Computed values

| Compound | Symmetry | System | Theory | Remark | Result |
|---|---|---|---|---|---|
| the reaction Mo(C6H6)* → Mo* + C6H6* on Mo(110) precovered with 10.7 O per nm² | - | 1.12 nm² cell | harmonic transition-state theory on rev-vdW-DF2 | this method missed its lab check on clean surfaces' barriers; the layer rearranges into a higher form than its reference, and a lower one may exist; the layer has a lower arrangement that the search missed; only an estimate, as no saddle converged | log10 of the backward rate constant in s⁻¹ (300 °C, per site at unit coverages) 2.1 |
| Al2O3 (amorphous, 7.2 surface F per nm²) | - | reaction HfCl4 → HfCl3* + Cl*, slab cell with a surface area of 1.11 nm² | r2SCAN+rVV10 | not checked against measurements; one patch of a glass that a learned potential made; the slab has a lower form | reaction energy (from the separated reactants to the adsorbed products) -1.92 eV |
| CHNH2* → NH2* + CH* on Si-terminated PtSi(011) (lattice parameters b < a < c) | - | - | r2SCAN+rVV10//rev-vdW-DF2 | not checked against measurements; the surface itself rearranges | reaction energy (each species adsorbed separately) -0.27 eV |
| H-covered Ge(001)-2×1 | - | reaction H* + H* → H2(g) (recombinative desorption) with one atom from each of two neighbouring top atoms that aren't dimerised (GeH-H and SnH-H), 2.56 nm² cell | r2SCAN+rVV10 | not checked against measurements | reaction energy (to the separated products) -0.27 eV; reaction energy (to the adsorbed products, before desorption) -0.30 eV; desorption energy of the gaseous product 0.04 eV |
| gas-phase ion-pair formation e⁻ + BMe2(OSiH3) → BMe(OSiH3)⁺ + CH3⁻ + e⁻ | - | - | PBE0-D3(BJ)//ωB97X-D3(BJ) | not checked against measurements | thermochemical threshold energy at 0 K 9.93 eV |
| 4H-silicon carbide | #186 | Co_i, net magnetization 2 μB (q = +1), 1 μB (q = 0), metastable geometry for q = +1 | r²SCAN | one charge is never the lowest (negative U) | mass-weighted displacement ΔQ between the charge states (+1/0) 2.10 amu^½ Å; largest displacement of an atom between the charge states (+1/0) 0.24 Å |
| amorphous In-Ga-Zn-O (In:Ga:Zn = 4:1:1) | - | O atom (bonded to 4 In; to 3 In and 1 Zn without the defect; 2.50 Å from the defect) at interstitial H (charge -1; as H on metal; nearest metals Zn at 1.7 Å, In at 2.3 Å, In at 2.4 Å, In at 2.5 Å and In at 3.0 Å) | r²SCAN | such values missed their lab check; a learned potential made the glass; usually not the lowest form at this charge; includes a lasting rearrangement of the glass | quadrupole coupling C_Q of ¹⁷O -1.56 MHz; field-gradient asymmetry η 0.36 |
| gas-phase negative ion formation via e⁻ + NbO(NH2)3 → Nb(NH2)3⁻ + O | - | - | r2SCAN-D4//ωB97X-D3(BJ) | not checked against measurements; a structure keeps a stray imaginary mode; a ground state's spin is unsure | thermochemical threshold energy at 0 K 7.91 eV |
| N-decorated O vacancy near the interface of amorphous SiO2 on amorphous InGaZnO4 (interface model 2) | - | z = 0.5 Å into amorphous InGaZnO4, with z = 0 at interface 2 | HSE | one site in one model; a metastable level; includes a wider rearrangement of the stack; this method missed its lab check | transition level above valence band of amorphous InGaZnO4 (+2/+1) 1.61 eV |
| interstitial H near the interface of amorphous HfO2 on monolayer MoS2 | - | 5.9 Å into the amorphous HfO2 from interface 2, bonded to 1 O at charge +1, bonded to 2 Hf at charge -1 | TASK | one site in one model; one charge is only metastable; not converged with the cell's size; the same calculation in HSE06 missed its lab check | transition level above valence band of monolayer MoS2 (+1/-1) 3.08 eV |
| gas-phase dissociative electron attachment e⁻ + GaBr3(NHMe2) → GaBr2(NHMe2)⁻ + Br | - | - | r2SCAN-D4//ωB97X-D3(BJ) | not checked against measurements | thermochemical threshold energy at 0 K 1.56 eV |
| bare a-InGaZnO4 surface | - | N atom (bonded to 2 C and Zr, and to Zn of the surface) of intact adsorbed ZrCp(NMe2)3, surface coverage 0.86 nm⁻² | r2SCAN+rVV10 | one small patch, and a learned potential made the glass; at best metastable, as a reacted form is lower | shortest bond length N-C 1.47 Å; longest bond length N-C 1.48 Å; bond length N-Zr 2.27 Å; bond length N-Zn (to the surface) 2.06 Å; height above the adsorbate-free surface's top heavy atom 0.5 Å |
| single N-for-O substitution in amorphous-phase Ga2O3 | - | mean of the values at the individual sites | r²SCAN | a learned potential made the glass; not checked against measurements, and a related check on crystals missed; a single hole may be bound too weakly | effective correlation energy U 0.32 eV |
| Cu | Fm-3m | Cl-H pair (Cl on Cu's site and interstitial H), 108-site supercell, 4.03 Å apart, sharing 1 host neighbour, H beside 6 Cu | r²SCAN | - | change in the relaxation volume on pairing 0.1 Å³; largest displacement of a host atom 0.11 Å; Bader charge of Cl -0.61 e; shortest Cl-Cu distance 2.53 Å; displacement of Cl off the lattice site 0.12 Å; Bader charge of H -0.28 e |
| bare TiN(100) | - | surface N atom (bonded to 5 Ti, and to Al of the adsorbate; 0.1 Å above the adsorbate-free surface's top heavy atom) beside intact adsorbed AlMe2(OiPr), coverage 0.86 per nm² | RPBE ΔSCF on r2SCAN+rVV10 geometries | its lab check passed, but had no case like this | core-level N 1s binding energy (from the Fermi level, calibrated to one measured line) 397.13 eV; core-level N 1s binding-energy shift (relative to the substrate's own line) -0.09 eV |
| NH2 adsorbed on Si(110), with one H on each top Si atom | - | coverage 0.80 per nm², intact | r2SCAN+rVV10 | at best metastable, as a reacted form is lower in r2SCAN+rVV10; a bond of the surface opens | net Bader charge on the adsorbate -0.74 e; vacuum level shift on adsorption -0.21 eV; magnitude of the adsorbate's Hirshfeld spin moment 0.14 μB |
| gas-phase negative ion formation via e⁻ + SiHBr3 → SiBr3⁻ + H | - | - | r2SCAN-D4//ωB97X-D3(BJ) | not checked against measurements | thermochemical threshold energy at 0 K 0.61 eV |
| bare Ru(0001) | - | reaction RuCp2 → C10H9Ru* + H* (by C-H scission; RuCp2 = bis(cyclopentadienyl)ruthenium) at a full inhibitor layer of ethanol (bound by EtOH → C2H5O* + ½ H2; 5.7 per nm²), 1.57 nm² cell, gas at 10 Pa | transition-state theory on r2SCAN+rVV10 | not checked against measurements; an unconfirmed saddle; assumes that the H is carried off; the inhibitors move aside, over an unknown barrier; with estimated vibrations | log10 of the net rate per site in s⁻¹, ignoring competing reactions (150 °C) -4.5; log10 of the net rate per site in s⁻¹, ignoring competing reactions (250 °C) -3.7; log10 of the net rate per site in s⁻¹, ignoring competing reactions (350 °C) -3.1 |
| a single Al adatom on Al(111) with In in a quarter of its top layer | - | - | transition-state theory on PBEsol with r2SCAN+rVV10's prefactor | not checked against measurements; the added element's arrangement is assumed; the prefactor is assumed, and may be tenfold off | rate per path of exchange with a surface atom (25 °C) 1300 s⁻¹; rate per path of exchange with a surface atom (100 °C) 94000 s⁻¹; rate per path of exchange with a surface atom (250 °C) 1.2e+07 s⁻¹; rate per path of exchange with a surface atom (400 °C) 1.9e+08 s⁻¹ |
| graphite (0001) | - | one impact of a neutral 5 eV Ar atom, incidence angle 45° from the surface normal, impact parameters 1.90 and 0.92 Å to two top-layer C atoms, slab at 0 K, depth measured from the topmost host atom, positive inward | r2SCAN molecular dynamics | the total energy wasn't well conserved; one trajectory, not a mean | gain in potential energy (at 80.6 fs) 1.56 eV; gain in potential energy (at 98.8 fs) 1.28 eV; gain in potential energy (at 117 fs) 1.28 eV; gain in potential energy (at 135.2 fs) 1.38 eV; gain in potential energy (at 153.3 fs) 0.92 eV; gain in potential energy (at 194.9 fs) 0.45 eV |
| an adlayer of atomic Br on Si/Ti-terminated C54-TiSi2(131) (axes a < b < c) | - | 1.11 nm² cell | rev-vdW-DF2 | not checked against measurements | mean formation energy per adsorbate (0.9 per nm², against Br2(g)) -2.53 eV; mean formation energy per adsorbate (1.8 per nm², against Br2(g)) -2.51 eV; mean formation energy per adsorbate (2.7 per nm², against Br2(g)) -2.50 eV; mean formation energy per adsorbate (4.5 per nm², against Br2(g)) -2.30 eV; mean formation energy per adsorbate (5.4 per nm², against Br2(g)) -2.25 eV; mean formation energy per adsorbate (7.2 per nm², against Br2(g)) -1.94 eV |
| non-crystalline In-Zn oxide of metal composition In:Zn = 2:1 | - | O atom (bonded to 2 In and 2 Zn; 3.26 Å from the defect) at an O vacancy holding one H (charge -1; as H on metal; the missing O was bonded to 3 In and 1 Zn; nearest metals In at 1.8 Å, In at 2.0 Å, Zn at 2.1 Å, In at 3.2 Å and In at 3.4 Å) | HSE06 on r2SCAN geometries | such values missed their lab check; a learned potential made the glass; it may ionize in a larger cell; metals trap two of the electrons, and in HSE06 such forms are almost never as stable as charge +1; includes a lasting rearrangement of the glass | quadrupole coupling C_Q of ¹⁷O 1.97 MHz |
| free pair of neutral phosphorus and germanium atoms | - | lowest-lying state found, classical elastic scattering, repulsive part of the interaction, P initially at rest, vs. Ge lab kinetic energy | scalar-relativistic r2SCAN | not checked against measurements | nuclear stopping cross section (at 334 eV) 456 eV Å²; nuclear stopping cross section (at 1003 eV) 795 eV Å²; nuclear stopping cross section (at 3345 eV) 1370 eV Å²; nuclear stopping cross section (at 10035 eV) 1920 eV Å² |
| F-doped ZnO (P63mc, 6.25% of O sites substituted, 2.6×10²¹ cm⁻³) | - | neutral dopants in a periodic supercell, undoped r2SCAN lattice parameters, without SOC | LAK on r2SCAN geometries | not checked against measurements | dopant scattering potential for electrons (rms matrix element times cell volume, between states 0.60 Å⁻¹ apart and 1.05 eV from the band edge) 39 eV Å³ |
| the gas-phase dissociative electron attachment e⁻ + H3PO3 → HOPHO⁻ + OH | - | parent molecule: phosphonic acid | ωB97M-V//ωB97X-D3(BJ) | not checked against measurements | thermochemical threshold energy at 0 K 3.11 eV |
| EtSH adsorbed on β-Si3N4(0001) with 6.0 OH and 6.0 NH per nm² | - | coverage 0.67 × 10¹⁴ cm⁻², molecular state | RPA@PBEsol//r2SCAN+rVV10 | not checked against measurements; the surface is metastable, as it has a lower form | adsorption energy (negative if bound) -0.37 eV |
| InMe3 adsorbed on a free monolayer of MoS2 | - | coverage 0.72 per nm², intact | RPA@PBEsol//r2SCAN+rVV10 | not checked against measurements | adsorption energy (negative if bound) -0.46 eV |
| MnP-type NiSi(010) + 1 adsorbed Ni atom per cell | - | periodic surface cell of 114 Å² | r²SCAN | - | mean Ni-Ni bond length between added atoms and the substrate 2.56 Å; mean Si-Ni bond length between added atoms and the substrate 2.29 Å |
| one Cs interstitial in FSG (SiOF) with 7% F | - | in the +1 charge state, mean over the most stable site of each cell | r²SCAN | the glass is a bond-switching model | Bader charge of Cs 0.95 e; net spin moment 0 μB |
| reaction TiCl4(g) + Si2H6(g) → Ti(SiH3)Cl3(g) + SiH3Cl(g) | - | - | ωB97X-D3(BJ) | - | activation entropy at 298 K and 1 bar (from separated reactants, singlet path) -158.0 J/(mol K); zero-point contribution to the activation enthalpy (from separated reactants, singlet path) 6.6 kJ/mol |
| molybdenum disilicide (MoSi2) | #139 | (1 0 3) slab, C11b crystal cleaved between atomic layers separated by 2.00 Å, 16.2 Å slab ending in Mo and Si at both top and bottom, after relaxation in the 1×1 cell, Si atom nearest the vacuum | r²SCAN | r2SCAN probably overstates the clean faces' magnetism | outward displacement from the bulk site 0.03 Å; lateral displacement from the bulk site 0.02 Å; Bader charge -0.16 e; shortest Si-Si distance 2.571 Å |
| Zn on Ti's site in amorphous Ti42C17N41 | - | mean over sites | r²SCAN | not checked against measurements; a learned potential made the glass; some hops end in hardly any well; other atoms move most in some hops; some hops differ from the host atom's; sites were chosen for an easy hop of the host's atom | activation energy of the vacancy hop relative to Ti's own (barrier difference less binding) -1.31 eV |